PBEsol run on YInCO [R-3m] finished: elastic Debye temperature θD = 457.5 K